DFT results

formula & space group & theory & volume per atom [Å^3/atom] \\
\hline
AgIrS$_{2}$ & R$\bar{3}$m, rhombohedral & MS-B86bl & 19.7 \\
SrRhZn & P4/nmm, tetragonal & PET-MAD-S 1.6 (machine-learned potential) & 22.4 \\